VN (#225) ([111] tensile deformation with full transverse and shear relaxation) was studied in DFT-r2SCAN (remark: in r2SCAN the structure is unstable, or nearly so, even before it's strained), where its lateral strain ε_lat normal to the plane containing the load axis and [1-10] at 15% longitudinal tensile strain equals -4.6 %, its lateral strain ε_lat normal to the plane containing the load axis and [1-10] at 17.5% longitudinal tensile strain equals -5.2 %, its lateral strain ε_lat normal to the plane containing the load axis and [1-10] at 20% longitudinal tensile strain equals -5.7 %, its lateral strain ε_lat normal to the plane containing the load axis and [1-10] at 22.5% longitudinal tensile strain equals -6.1 %, its lateral strain ε_lat normal to the plane containing the load axis and [1-10] at 25% longitudinal tensile strain equals -6.6 % and its lateral strain ε_lat normal to the plane containing the load axis and [1-10] at 27.5% longitudinal tensile strain equals -7.0 %. Within PBEsol on HSE06 geometries, Ga on Hf's site next to Y on Hf's site in HfZrO4 (Pc) (polar orthorhombic phase, Hf and Zr in alternate (001) planes, charge -1, spin 1/2, about C1 symmetry, nucleus: O with 2 Hf at 2.05 to 2.14 Å and 1 Zr at 2.16 Å, 4.98 Å from the atom with the most spin) (remark: a lower, rearranged state exists) is found to have a Fermi contact hyperfine coupling a_iso of ¹⁷O of -3.43 MHz, a ¹⁷O dipolar hyperfine coupling T (A∥ = a_iso + 2T) of -7.28 MHz, a ¹⁷O NQCC of 0.74 MHz and an atomic spin population (Voronoi partitioning) of 0.046 electrons. Within rev-vdW-DF2, the band of the antisymmetric Hf-N stretch of N bonded to two C and Hf (mixed with the N-C stretch of CH2 bonded to C and N; rock of CH3 bonded to N; one mode per cell) at the reacting site after the step O-H* + Hf(NEtMe)4 → O-Hf(NEtMe)3* + HNEtMe on Ge(100)-2×1 saturated with one OH and one H per dimer (OH groups aligned on one side of the row) (1.3 nm² surface cell) (remark: not checked against measurements; the product may have lower forms) is found to have an absolute IR intensity A per cell (E-field perpendicular to the surface) of 0.2 km/mol. Within r2SCAN+rVV10, the hydroxylated (0001) face of hexagonal-phase La2O3 in a rearranged configuration with OH, after exchanging 5.0 OH per square nanometer for bromine (1.20 nm² supercell) (remark: a rebuilt layer, which a real surface needn't reach; from a provisional projection) is found to have a mean ICOHP for Br-La pairs where the added Br binds to 3 La of -2.16 eV and an average Br–La ICOBI of added Br atoms coordinated to 3 La of 0.37. A surface O atom (bonded to Si, and to V of the adsorbate; 0.3 Å below the adsorbate-free surface's top heavy atom) beside the adsorbed product of the step O-V(NMe2)3* + H2O → O-V(NMe2)2(OH)* + HNMe2 (earlier: V(NMe2)4 binds at O-H and loses NMe2 as HNMe2) on low-cristobalite SiO2 (101) facet terminated by single silanols at 4.9/nm² (adsorption density 0.61 nm⁻²) was studied in r2SCAN on r2SCAN+rVV10 geometries (remark: the product may have lower forms), where its O Bader charge (ground state) equals -1.42 e and its Q_Bader of O (final state, incl. core-hole charge) equals -0.83 e. CuAl2 (I4/mcm) (C16 structure, in shear on (110) along [001], other stresses relaxed) was studied in DFT-r2SCAN (remark: past the first instability in r2SCAN), where its volumetric strain at a shear strain of 24.5% equals 3.0 %. The Al_Si–Mg_Si complex in β-Si3N4 (charge 0, spin 1/2, about C1 symmetry, nucleus: Mg with 4 N at 1.91 to 2.05 Å, part of the defect, 2.05 Å from the atom with the most spin) was studied in PBEsol on HSE06 geometries (remark: the isotropic part lacks core polarization), where its isotropic HFCC of magnesium-25 equals 1.63 MHz and its axial component b of the ²⁵Mg hyperfine tensor (A∥ = A_iso + 2b) equals -0.10 MHz. Within B3LYP-D4/C-PCM with no outer waters, aqueous [TeF5(OH)]²⁻ (distorted octahedral, singlet) is found to have a maximum harmonic vibrational wavenumber of 3730 1/cm. Within r2SCAN on HSE06 geometries, the Mg_C–Sn_C complex in cubic diamond (C) (charge +1, spin 1/2, about Cs symmetry, nucleus: C with 3 C at 1.49 to 1.61 Å, 1 Mg at 1.85 Å and 1 Sn at 2.31 Å, 3.09 Å from the atom with the most spin) (remark: in a test radical the isotropic part was over 25% off the all-electron value) is found to have a ¹³C Fermi contact term a of -10.2 MHz and a ¹³C anisotropic hyperfine parameter b (A∥ = a + 2b) of -1.51 MHz. The reaction AlMe3 → AlMe2* + Me* (dissociative adsorption) on bare Au(111) surface (1.16 nm² supercell) was studied in r2SCAN+rVV10 (remark: not checked against measurements), where its adsorption energy before reaction (negative if bound) equals -1.03 eV and its product energy referenced to the separated reactants equals -1.06 eV. Within LAK on r2SCAN geometries, a Ga atom (neighbours O at 1.82, 1.83 and 1.92 Å; nearest metal Zn at 2.85 Å; 1.75 Å from the defect) with the most spin in its sphere at an O vacancy holding one H (charge 0; as H on metal; the missing O was bonded to 1 In, 1 Ga and 1 Zn; nearest metals In at 1.5 Å, Ga at 1.8 Å, Zn at 2.2 Å, Zn at 3.4 Å and Zn at 3.5 Å) in amorphous InGaZnO4 of low density (5.24 g/cm³) (remark: not checked against measurements; a learned potential made the glass; the isotropic part lacks core polarization; this form is never the stable one in HSE06) is found to have an isotropic component of the ⁶⁹Ga hyperfine coupling tensor of 1458 MHz, a ⁶⁹Ga hyperfine tensor eigenvalue closest to zero of 1399 MHz, a ⁶⁹Ga hyperfine coupling Ayy (intermediate-magnitude principal value) of 1403 MHz and a largest-magnitude ⁶⁹Ga A-tensor principal component of 1574 MHz. Within DD-r2SCAN, the Ti_Al–H_i complex in wurtzite AlN (net magnetization 1 μB (q = +1), 0 μB (q = 0), metastable geometry for q = 0) (remark: one charge is never the lowest (negative U); a lower electronic state was found; such values missed their lab check) is found to have an energy released on relaxing charge state +1 from the equilibrium geometry of charge state 0 to its own of 0.97 eV, a Huang–Rhys factor in charge state +1, starting from the geometry of charge state 0 of 20, an accepting-mode phonon energy ħΩ for charge state +1, along the +1/0 configuration coordinate of 43 meV, an energy released on relaxing charge state 0 from the equilibrium geometry of charge state +1 to its own of 0.80 eV, a Huang–Rhys factor in charge state 0, starting from the geometry of charge state +1 of 16 and an accepting-mode phonon energy ħΩ for charge state 0, along the +1/0 configuration coordinate of 44 meV.